First-principles data

AlMe3 adsorbed on bare α-quartz SiO2(0001), closed by siloxane bridges, coverage 0.70 per nm², intact by RPA@PBEsol//r2SCAN+rVV10 (remark: not checked against measurements; counts from the monomer, though the vapour can be largely dimers) => adsorption energy E_ads (negative = exothermic) -0.37 eV
Co(CO)3(NO) adsorbed on amorphous Al2O3 with 7.2 OH per nm², coverage 0.90 per nm², intact by RPBE-D3//r2SCAN+rVV10 (remark: not checked against measurements; one small patch, and a learned potential made the glass; the surface is metastable, as it has a lower form) => adsorption energy E_ads (negative = exothermic) -0.56 eV
WCl₆ on clean Rh(111), not dissociated, surface concentration 1.01E14 cm-2 by r2SCAN+rVV10 (remark: this method missed its lab check; at best metastable, as a reacted form is lower in r2SCAN+rVV10) => adsorption energy E_ads (negative = exothermic) -3.49 eV
SiCl₄ over fluorinated c-In₂O₃(111) (bixbyite, 10.1 F per nm²), not dissociated, surface concentration 0.56E14 cm-2 by HSE06-D3//r2SCAN+rVV10 (remark: not checked against measurements; one of several forms of this termination; at best metastable, as a reacted form is lower in r2SCAN+rVV10; a bond of the surface opens) => adsorption energy E_ads (negative = exothermic) -0.72 eV
CH₃CCH(ads) on Mo(321) by r2SCAN+rVV10//rev-vdW-DF2 (remark: the same calculation in rev-vdW-DF2 missed its lab check) => E_ads (negative if bound) -4.06 eV, formation energy w.r.t. CH₄(g) + H₂(g) 1.24 eV
Si₂Cl₆ on O-precovered W(110) (half monolayer, threefold hollows, 2×1 periodicity), not dissociated, surface concentration 0.88E14 cm-2 by r2SCAN+rVV10 (remark: not checked against measurements; at best metastable, as a reacted form is lower in r2SCAN+rVV10) => adsorption energy E_ads (negative = exothermic) -0.76 eV
SiF4 adsorbed on bare MgO(100), coverage 0.71 per nm², intact by r2SCAN+rVV10 (remark: not checked against measurements) => adsorption energy E_ads (negative = exothermic) -1.94 eV
adsorbed CO on clean Pnma NiSi(010), with b the shortest cell edge, not dissociated, surface concentration 0.89E14 cm-2 by RPA@PBEsol//r2SCAN+rVV10 (remark: not checked against measurements; the thin slab distorts; the surface is metastable, as it has a lower form) => adsorption energy E_ads (negative = exothermic) -0.85 eV
H2O adsorbed on GaN(0001), with OH on three in four of the top Ga atoms and H2O on the rest, coverage 0.95 per nm², intact by r2SCAN+rVV10 (remark: not checked against measurements; the slab has an unscreened polarization field; the surface is metastable, as it has a lower form; a bond of the surface opens) => adsorption energy E_ads (negative = exothermic) -0.82 eV
BCl3 adsorbed on bare Cu(100), coverage 0.99 per nm², intact by vdW-DF2 (remark: the same calculation in r2SCAN+rVV10 missed its lab check) => adsorption energy E_ads (negative = exothermic) 0.07 eV
SiCl₂/TiN(100) adsorption system with a bare substrate, not dissociated, surface concentration 0.86E14 cm-2 by r2SCAN+rVV10 (remark: this method missed its lab check) => adsorption energy E_ads (negative = exothermic) -2.63 eV
HfCp(NMe2)3 adsorbed on β-Si3N4(0001) with 6.0 NH2 and 6.0 NH per nm², coverage 0.67 per nm², intact by rev-vdW-DF2//r2SCAN+rVV10 (remark: not checked against measurements) => adsorption energy E_ads (negative = exothermic) -0.65 eV
SiH₃(NiPr₂) on fluorinated wurtzite ZnO(101̄0) with 11.9 F/nm², not dissociated, surface concentration 0.75E14 cm-2 by r2SCAN+rVV10 (remark: not checked against measurements; the surface is metastable, as it has a lower form; a bond of the surface opens) => adsorption energy E_ads (negative = exothermic) -1.36 eV
MeOH adsorbed on bare Si0.5Ge0.5(100), with buckled dimers (p(2×2)), not dissociated, surface concentration 0.82E14 cm-2 by ωB97M-V//r2SCAN+rVV10 (remark: the same calculation in r2SCAN+rVV10 missed its lab check; one random arrangement of the alloy) => adsorption energy E_ads (negative = exothermic) -1.31 eV
H₂S on clean Al(111), not dissociated, surface concentration 0.91E14 cm-2 by rev-vdW-DF2 (remark: the same calculation in r2SCAN+rVV10 missed its lab check) => adsorption energy E_ads (negative = exothermic) -0.30 eV
cyclopentadiene adsorbed on Si/Ti-terminated Ti₅Si₃(0001) by rev-vdW-DF2 (remark: this method missed its lab check; the program warned about an electronic state) => E_ads (negative if bound) -2.26 eV, formation energy w.r.t. CH₄(g) + H₂(g) 3.74 eV